Formula & System & Method & Remark & Result \\
\hline
the reaction MoO2Cl2* → MoO2Cl* + Cl* on Si-terminated Mo3Si(110) precovered with 7.4 Cl per nm² & 1.35 nm² cell & harmonic transition-state theory on optB88-vdW//rev-vdW-DF2 & the same calculation in rev-vdW-DF2 missed its lab check on clean surfaces' barriers; the layer rearranges into a higher form than its reference, and a lower one may exist; the barrier may be too high, as the path starts above the reactants' lowest state; the saddle is mainly another motion than the bond's breaking; may be too fast, as any rise to the separated fragments isn't counted & log10 k$_{fwd}$ (s⁻¹) at 200 °C -3.0; log10 k$_{fwd}$ (s⁻¹) at 300 °C -0.2; log10 k$_{fwd}$ (s⁻¹) at 400 °C 1.8 \\
the reaction Co(CH2CHCH2)(CO)2* → Co(CO)2* + CH2CHCH2* on Al/Co-terminated CoAl(110) & - & harmonic transition-state theory on optB88-vdW//rev-vdW-DF2 & the same calculation in rev-vdW-DF2 missed its lab check on barriers; a ligand is bound by another atom than usual; no saddle was found on the path & log10 of the site-normalized backward rate constant in s⁻¹ at unit coverages, 300 °C 5.2 \\
M-phase (P21/c) Hf$_{0.5}$Zr$_{0.5}$O$_2$ ($\bar{1}$11) film with 6 layers of metal ions and vacuum on both sides & Hf and Zr in alternate planes, bare, 2 Sc on Hf sites and 1 O vacancy per 44 Å² cell, dopants in the second cation layer & PBEsol on r2SCAN+rVV10 geometries & not checked against measurements; includes a move of the O vacancy to the surface & solution energy of Sc taking up bixbyite Sc$_2$O$_3$ and giving off monoclinic HfO$_2$ 0.413 eV per Sc; change in the vacuum level difference across the slab relative to the undoped slab (surface closer to the dopants minus surface farther away) -0.61 eV \\
ligand exchange Rh(hfac)(CO)$_2$ + AlH(CH$_3$)$_2$ → RhH(CO)$_2$ + Al(hfac)(CH$_3$)$_2$ in the gas phase & hfac: hexafluoroacetylacetonate & transition-state theory with Eckart tunneling on PW6B95-D3(BJ)//ωB97X-D3(BJ) & not checked against measurements; overstated, as the saddle lies below the reactants & log₁₀ of the rate coefficient in cm³ molecule⁻¹ s⁻¹ at 100 °C in the high-pressure limit -11.8; log₁₀ of the rate coefficient in cm³ molecule⁻¹ s⁻¹ at 200 °C in the high-pressure limit -12.5; log₁₀ of the rate coefficient in cm³ molecule⁻¹ s⁻¹ at 300 °C in the high-pressure limit -13.0; log₁₀ of the rate coefficient in cm³ molecule⁻¹ s⁻¹ at 400 °C in the high-pressure limit -13.3 \\